1. Mg<sub>3</sub>BiAs<sub>2</sub>P in #62: r²SCAN+rVV10 E<sub>f</sub> -0.5 eV per atom
2. TiW<sub>4</sub>Mn<sub>5</sub> in #65: r²SCAN E<sub>f</sub> 0.0 eV per atom